crystal; space group; case; functional; remark; computed band gap [eV]
HNiOCl(010); R3m; film thickness 9.7 Å; HISS; -; 5.11
CuPd2Zr; Pmmn; -; HLE17; -; 0.00
PdAgF4; P21/c; -; HISS+SOC; doubtful: a missing or small moment may come from starting with too little spin, or none; 0.00
GaReSi(110); P4/nmm; film thickness 4.5 Å; DFT-HSE06; -; 0.00
YScCu2O2Te2; P4mm; -; DFT-HSE06; -; 1.28
Pt2RhTi3; P4/mmm; -; HISS; -; 0.00
Mg2Sn5; P4/mbm; (100) surface, 10.4 Å film; DFT-HSE06; -; 0.00
BiKSSe; Cm; -; DFT-r2SCAN; -; 1.64